Calculated properties

r2SCAN gives the (10-10) surface of Nb2Mn3Ir [P63/mmc] a surface energy of 2.18 J/m2.